First-principles data

AM05 gives ordered Mg0.5Zn0.5O (Pm, #6) a CBM effective mass of 0.25 mₑ.